First-principles data

According to HSE06 ΔSCF, a C atom (bonded to 1 H at 1.09 Å and 3 Si at 1.85 to 1.86 Å; bonded to the added H; 3.9 Å into the 4H-SiC from the interface at the Si face (0001) of 4H-SiC) at a Si vacancy with added 2 H (charge -2; 3.4 Å into the 4H-SiC from the interface at the Si face (0001) of 4H-SiC) in a stack of SiO₂ on the polar planes of SiC (4H polytype) (remark: atoms' shifts narrowly missed their lab check; one small model of the interface) has a ΔE_B(C 1s) relative to the mean E_B inside the 4H-SiC without the defect of -1.05 eV.
At the RPBE at r2SCAN's lattice level, the (Cl_{C} + Si_{C}) complex in 4H-carborundum (4H, q = +2, Cs symmetry) shows an interatomic distance d_Si–Si from the defect Si, averaged over 4 adjacent Si atoms of 2.145 Å.
At the r2SCAN with HSE06 band edges level, Fe on Zr's site in PbZrO3 (Pbam) (in the growth that favours it most, with chemical potentials relative to the elements of -2.59 eV for Fe and -9.04 eV for Zr) (remark: not checked against measurements) shows an E_form at the VBM (q = -4) of 12.10 eV and an E_form (E_F at midgap) of 0.03 eV.
At the RPBE on r2SCAN geometries level, one impact of a neutral 8 eV He atom on adsorbate-free W(100) (0 K slab, normal-incidence trajectory whose line lies 1.29 Å and 1.64 Å from two W atoms at the top, taken at the projectile's force maximum) (remark: not checked against measurements; one trajectory, not a mean) shows a potential energy change ΔE_pot from the resting slab and far-off projectile of 4.20 eV.
According to DD-r2SCAN, the (Ge_{La} + Oᵢ) complex in hexagonal lanthanum(III) oxide (P3̄m1) (ground-state configuration in each charge state) (remark: the pair may not be bound; not checked against measurements) has an algebraically smallest eigenvalue of P_ij, the elastic dipole tensor, in the +1 charge state with E_F at the valence-band edge (positive if the crystal expands) of -12.5 eV, a second-largest principal value of the elastic dipole tensor P_ij at q = +1 with the Fermi level at the valence band edge (positive sign for expansion) of -5.8 eV and an elastic dipole tensor, max. principal value (q = +1, E_F at VBM, > 0 for expansion) of 5.3 eV.
According to HSE06+D3(BJ), S on O's site near the interface of amorphous HfO2 on monolayer MoS2 (6.0 Å into the amorphous HfO2 from interface 1, at a site bonded to 3 Hf) (remark: one site in one model; this method missed its lab check) has a Fermi-contact term A_iso for S-33, atom of highest spin density, q = +1 of 40.2 MHz.
According to binary-encounter-Bethe (BEB) theory on G0W0 levels//ωB97X-D3(BJ), gaseous Cu(hfac) (name: (hexafluoroacetylacetonato)copper) (remark: not checked against measurements) has a Maxwell-averaged electron ionisation rate coefficient ⟨σv⟩ at T_e = 2 eV of 2.6e-16 m³/s, a Maxwell-averaged electron ionisation rate coefficient ⟨σv⟩ at T_e = 3 eV of 2.2e-15 m³/s, a Maxwell-averaged electron ionisation rate coefficient ⟨σv⟩ at T_e = 5 eV of 1.7e-14 m³/s and a Maxwell-averaged electron ionisation rate coefficient ⟨σv⟩ at T_e = 10 eV of 1.1e-13 m³/s.
At the r2SCAN meta-GGA level, the (In_{Si} + Crᵢ) complex in diamond cubic elemental silicon (ground-state configuration in each charge state) shows a (+/0) level relative to the valence band maximum of 0.19 eV, a pressure dependence of the (+1/0) level above E_V, d(E_T − E_V)/dP of 2 meV/GPa and a pressure coefficient of the depth of the (+1/0) charge transition level below the conduction band edge of -19 meV/GPa.
At the HSE06 ΔSCF on r2SCAN+rVV10 geometries level, an S atom (in C2H5S; bonded to C, and to Zn of the surface; accepting an H bond from O) of reacted EtSH (split into C2H5S (on Zn) and H (on O)) on bare wurtzite ZnO(10-10) (coverage 0.75 per nm²) (remark: not checked against measurements; other products may be lower) shows a S 2p3/2 core-electron binding energy shift (ΔCEBE) relative to S bonded to H and C in the free ethanethiol molecule of -2.58 eV.
At the LAK ΔSCF on r2SCAN geometries level, an In atom (with a share of the trapped electrons; neighbours O at 2.14, 2.20, 2.28, 2.34, 2.53 and 2.62 Å; nearest metal In at 2.69 Å; 2.66 Å from the defect) at interstitial H (charge -1; as a hydroxyl; nearest metals Ga at 2.4 Å, Ga at 2.6 Å, In at 2.7 Å, Ga at 2.9 Å and In at 2.9 Å) in amorphous indium gallium oxide with an atomic In:Ga ratio of 1:2 (remark: not checked against measurements; a learned potential made the glass; metals trap two of the electrons, and in HSE06 such forms are almost never as stable as charge +1; includes a lasting rearrangement of the glass; without the cell's charged background, about 0.2 eV higher per unit of positive charge) shows an In 3d chemical shift in binding energy, referenced to the average of all In sites in the defect-free film of -0.23 eV.
At the BEEF-vdW on rev-vdW-DF2 geometries level, an ordered monolayer of C6H6O (R-OH → RO* + H*, R = phenyl, H* on a surface anion) on bare MgO(100) surface (Γ = 3.25 molecules nm⁻², 2/cell) (remark: not checked against measurements; protons moved, so the layer isn't quite the equation's product) shows a reaction energy per molecule relative to the uncoated surface and gas-phase molecules (negative = favorable) of -0.87 eV.
At the HSE06-D3//r2SCAN+rVV10 level, F₂/β-Si₃N₄(0001) (clean surface) (coverage 0.67 per nm², reacted: split into 2 × F (on Si), 1 F-F bond opened) (remark: not checked against measurements; its spin isn't that in which it was relaxed; the surface is metastable, as it has a lower form) shows a ΔE_ads, reactive, from the gas phase (exothermic < 0) of -8.54 eV.
At the r2SCAN ΔSCF on r2SCAN+rVV10 geometries level, a surface Al atom (bonded to 3 N, and to 2 F of the adsorbate; 1.6 Å below the adsorbate-free surface's top heavy atom) beside reacted WF6 (turned into F6OW (with O from the slab, on Al)) on AlN(10-10), with one OH on each top Al and one H on each top N (coverage 1.08 per nm²) (remark: its lab check passed, but had no case like this; the surface is metastable, as it has a lower form; its calibration, in a metal, may not carry over; other products may be lower) shows an Al 2p3/2 binding energy (referenced to the vacuum level of the adsorbate-free surface, calibrated to one measured line) of 79.32 eV.
According to HSE06 hybrid DFT, an O interstitial near where Al₂O₃ meets the (0001) face of GaN (3.8 Å into a-Al₂O₃, interface 1 = Ga-face (0001) GaN in contact with Al₂O₃, 2 Al + 1 O bonding in the 0 charge state, 3 Al bonding in the -2 charge state) (remark: one site in one model) has a total spin magnetisation in charge state 0 of 0.00 μ_B, a d_min of the O atom (bond to O, q = 0) of 1.450 Å and a q_IAO(O), charge state 0 of -0.43 e.
According to DFT-LDA, (Ca, Zr)-codoped w-AlN with Ca on 16.7% and Zr on 16.7% of cation sites (Al₃₂Ca₈Zr₈N₄₈ SQS (one configuration), (0001) film strained biaxially by +1%, homogeneous +P to -P or reverse switching through the layered hexagonal structure) (remark: not checked against measurements) has a ferroelectric switching barrier of 206.3 meV per formula unit, an E_reversed − E_initial (dopants fixed in place) of -18.1 meV per formula unit and a switched charge density along c divided by two (P_s) of 104.3 μC/cm².
According to PBEsol on rescaled r2SCAN geometries, a pair of substitutional ruthenium (replacing copper) and interstitial oxygen atoms in copper dialuminide (I4/mcm) (θ structure, 96-site cell, d = 3.82 Å, 1 host atom neighbouring both, O with 4 Al neighbours) (remark: not checked against measurements) has a binding energy (positive for attraction) of 0.122 eV.